Task: estimate the r2SCAN-D4/SMD//B3LYP-D4 result for the reaction of NH2OH with SiF(OH)2(CH2SiH3) in water to give SiH3(CH3) and SiF(OH)2(ONH2) (solutes in molecular (undissociated) form, 1 M in pure water, implicit solvation only) (remark: checked against only a few measurements).
Answer: Gibbs free energy of reaction at 25 °C -80.8 kJ/mol

Q: What does PBE0-D3(BJ)/SMD//B3LYP-D4 give for the aqueous reaction Br2 + Al(OH)2(NH2)(H2O) → NH2Br + AlBr(OH)2(H2O) (undissociated molecules at 1 mol/L in pure water, no explicit solvent) (remark: checked against only a few measurements)?
A: The Gibbs free energy of reaction at 25 °C is 35.2 kJ/mol.

Q: What does ωB97M-V/C-PCM//B3LYP-D4 give for the reaction of HCl with Ge(GeH3)3(OGeH3) in water to give GeCl(GeH3)3 and GeH3(OH) (solutes in molecular (undissociated) form, 1 M in pure water, implicit solvation only) (remark: checked against only a few measurements)?
A: The Gibbs free energy of reaction at 25 °C is -57.9 kJ/mol.

Task: estimate the PBE0-D3(BJ)/SMD//B3LYP-D4 result for the aqueous reaction Br2 + Zn(OH)(SeH)(H2O)2 → ZnBr(OH)(H2O)2 + SeHBr (undissociated molecules at 1 mol/L in pure water, no explicit solvent) (remark: checked against only a few measurements).
Answer: Gibbs free energy of reaction at 25 °C -119.5 kJ/mol

Q: What does r2SCAN-D4/SMD//B3LYP-D4 give for the reaction of H2O2 with GeF2(OH)(OSiH3) in water to give GeF2(OH)(OOH) and SiH3(OH) (solutes in molecular (undissociated) form, 1 M in pure water, implicit solvation only) (remark: checked against only a few measurements)?
A: The Gibbs free energy of reaction at 25 °C is 20.4 kJ/mol.

Q: What does r2SCAN-D4/SMD//B3LYP-D4 give for the aqueous reaction S(O)2(OH)(OOH) + H16Si10 (SMILES [SiH2]1[SiH]2[SiH2][SiH]3[SiH2][SiH]1[SiH2][SiH]([SiH2]2)[SiH2]3) → H2SO4 + H16OSi10 (SMILES O[Si]12[SiH2][SiH]3[SiH2][SiH]([SiH2][SiH]([SiH2]3)[SiH2]1)[SiH2]2) (solutes in molecular (undissociated) form, 1 M in pure water, implicit solvation only) (remark: checked against only a few measurements)?
A: The Gibbs free energy of reaction at 25 °C is -406.3 kJ/mol.

Task: estimate the PBE0-D3(BJ)/SMD//B3LYP-D4 result for the aqueous reaction NH2OH + GeH(SiH3)3 → GeH(ONH2)(SiH3)2 + SiH4 (undissociated molecules at 1 mol/L in pure water, no explicit solvent) (remark: checked against only a few measurements).
Answer: Gibbs free energy of reaction at 25 °C 27.6 kJ/mol

Task: estimate the LC-ωPBE-D3(BJ)/SMD//B3LYP-D4 result for the aqueous reaction NH2OH + H16OSi10 (SMILES O[SiH]1[SiH]2[SiH2][SiH]3[SiH2][SiH]([SiH2]2)[SiH2][SiH]1[SiH2]3) → H19NO2Si10 (SMILES NO[SiH](O)[SiH]1[SiH2][SiH]2[SiH2][SiH2][SiH2][SiH]([SiH2]2)[SiH2]1) (undissociated molecules at 1 mol/L in pure water, no explicit solvent) (remark: checked against only a few measurements).
Answer: Gibbs free energy of reaction at 25 °C -36.9 kJ/mol

Q: What does r2SCAN-D4/SMD//B3LYP-D4 give for the reaction of CH3C(O)OOH with SiH(CH3)3 in water to give CH3COOH and Si(OH)(CH3)3 (solutes in molecular (undissociated) form, 1 M in pure water, implicit solvation only) (remark: checked against only a few measurements)?
A: The Gibbs free energy of reaction at 25 °C is -425.7 kJ/mol.

Task: estimate the ωB97M-V/C-PCM//B3LYP-D4 result for the aqueous reaction H5FO9Si6 (SMILES F[Si]12O[SiH]3O[SiH]4O[SiH](O3)O[SiH](O[SiH](O4)O1)O2) + H2O → H7FO10Si6 (SMILES O[SiH]1O[SiH]2O[SiH](O1)O[SiH]1O[SiH](O2)O[Si](O)(F)O1) (solutes in molecular (undissociated) form, 1 M in pure water, implicit solvation only) (remark: checked against only a few measurements).
Answer: Gibbs free energy of reaction at 25 °C 10.0 kJ/mol

Task: estimate the ωB97M-V/SMD//B3LYP-D4 result for the reaction of HF with Si(OH)2(CF3)(OSiH3) in water to give SiH3(OH) and SiF(OH)2(CF3) (solutes in molecular (undissociated) form, 1 M in pure water, implicit solvation only) (remark: checked against only a few measurements; the continuum hydrates HF too weakly).
Answer: Gibbs free energy of reaction at 25 °C -20.2 kJ/mol and reaction electronic energy -14.7 kJ/mol

Q: What does r2SCAN-D4/SMD//B3LYP-D4 give for the reaction of S(O)2(OH)(OOH) with SiH(OH)2(SiH3) in water to give H2SO4 and SiH(OH)2(OSiH3) (solutes in molecular (undissociated) form, 1 M in pure water, implicit solvation only) (remark: checked against only a few measurements)?
A: The Gibbs free energy of reaction at 25 °C is -553.9 kJ/mol.